First-principles data

With r2SCAN+rVV10, we obtain for NH4ReCl6 (space group C2/c) a first-neighbor distance r(N–H) of 1.02 Å and a first-neighbor distance r(Re–Cl) of 2.31 Å.